Calculated properties

Crystal; Space group; Theory; Net moment [μB per atom]
Hf2PS2; P-3m1, no. 164; r2SCAN; 0.0